DFT results

| Compound | Space group | Case | Theory | Remark | Result |
|---|---|---|---|---|---|
| ErCoGa5 | P4/mmm | neutral Ga vacancy (12-fold site), 28-atom cell, from the pure elements | MACE-MPA-0 (machine-learned potential) | - | defect formation energy 1.25 eV |
| wurtzite GaP | P63mc | Se substituting for Ga, 12.5% Se | DFT (r2SCAN) | - | cell length a 3.882 Å; unit cell dimension c 6.419 Å; average distance from the impurity site to the 4 nearest atoms 2.571 Å; change in average atomic volume 3.541 % |
| Sn2GeSi (001) surface | P2_1/m | H-terminated 7.0 Å slab | hybrid DFT (HSE06) | - | electron affinity χ 3.63 eV |
| Ni2ZrSnO6 | R3 | neutral Zr antisite on the Ni site (ZrNi) (site 1 of 2), simulation box of 40 atoms | GAM | not the ground state | net spin magnetisation per cell 12 μB; largest on-site spin moment 1.426 μB |
| CsSrN9 | C2/c | neutral N vacancy (VN) (site 3 of 5), 44-atom cell, chemical potentials of the pure elements | r²SCAN+D3(BJ) | doubtful: it includes the strain energy of another functional's geometry | defect formation energy 0.54 eV |
| InGa6AsSb6 | Cm | - | DFT-PBEsol | - | cell length a 7.486 Å; b-axis lattice constant 4.322 Å; unit cell dimension c 24.82 Å |
| Ag3GaAl2 | Pmmn | - | r²SCAN-L | - | density of states N(E) averaged over approximately E_F ± 0.4 eV 0.248 states/eV per atom |
| Zr3Se4 | - | (001) thin film, ≈12 Å thick, Se → Te substitution at the outermost Se sites | hybrid DFT (HSE06) | - | E_vac − E_F 4.69 eV |